Calculated properties

When Ba1 Ga2 Ru1 Zn1 (P4/mmm, no. 123) is calculated with DFT-r2SCAN, the reflectance (450 nm) is 44 %, the reflectance (550 nm) is 41 %, the reflectance (633 nm) is 41 % and the reflectance (650 nm) is 41 %.
We ran DFT-r2SCAN on B2 Ir5 Mg3 (P4/mbm, no. 127) and found that its reflectance (450 nm) is 45 %, its reflectance (550 nm) is 40 %, its reflectance (633 nm) is 52 % and its reflectance (650 nm) is 53 %.
When Ac2 Pa1 S6 Tl1 (R3, no. 146) is calculated with r2SCAN+rVV10 shifted to the HSE06 gap, the refractive index at long wavelengths is 2.38, the electronic permittivity is 5.67, the refractive index at 589 nm is 2.55, the birefringence at long wavelengths is 0.042, the birefringence at 589 nm is 0.040 and the onset of direct absorption at 1 per μm is 2.74 eV.
We ran r2SCAN shifted to the HSE06 gap on Na3Cd2SbS6 (C2/m) and found that its refractive index at 589 nm (nearly perpendicular to the ab plane) is 2.54, its refractive index at 589 nm (along b) is 2.67 and its refractive index at 589 nm (at 6° from a) is 2.71.